compound & symmetry & case & theory & remark & E$_{surf}$ [J m-2] & observed \\
\hline
ordered AlP$_{0.8}$As$_{0.2}$ & #160 & (11-20) slab, t$_{film}$ = 5.9 Å & PET-OMAD-S+D3(BJ) (machine-learned potential) & - & 1.3 & - \\
TiMoC$_2$ & #166 & (11-20) slab, t$_{film}$ = 9.1 Å & LDA & doubtful: it includes the strain energy of another functional's geometry & 3.4 & - \\
AuZr$_2$ & #139 & (001) slab, t$_{film}$ = 11.4 Å & LDA (VWN) & doubtful: it includes the strain energy of another functional's geometry & 2.5 & - \\
YPtZn & #107 & (110) slab, t$_{film}$ = 7.5 Å & MACE-MPA-0 (machine-learned potential) & - & 0.8 & - \\
tetragonal hafnium oxide & - & (100) slab, t$_{film}$ = 9.0 Å & RPBE & doubtful: it includes the strain energy of another functional's geometry & 1.2 & - \\
Cd$_2$AsCl & #156 & (11-20) slab, t$_{film}$ = 9.0 Å & PBE & - & 0.1 & - \\
Li$_2$Ga & #63 & (010) slab, t$_{film}$ = 18.7 Å & SCAN & doubtful: it includes the strain energy of another functional's geometry & 1.3 & - \\
Ni$_2$Cu$_3$ & #71 & (001) slab, t$_{film}$ = 6.2 Å & revPBE & doubtful: it includes the strain energy of another functional's geometry & 1.5 & - \\
Ca$_3$Au & #62 & (100) slab, t$_{film}$ = 7.8 Å & MACE-MPA-0 (machine-learned potential) & - & 0.5 & - \\
FeSi-type ZrSb & - & (001) slab, t$_{film}$ = 5.6 Å & PET-MAD-S 1.6 (machine-learned potential) & - & 0.5 & - \\
β-manganese dioxide & #136 & (100) slab, t$_{film}$ = 4.5 Å & PBE & not the ground state & 0.8 & - \\
tetragonal zirconia & - & (100) slab, t$_{film}$ = 5.4 Å & PBEsol & - & 1.8 & ZrO2 (tetragonal, P42/nmc): mean surface energy = 0.9 J/m² (powder, nanostructure, surface enthalpy, nanocrystalline, area from XRD crystallite size, oxide melt solution calorimetry) \\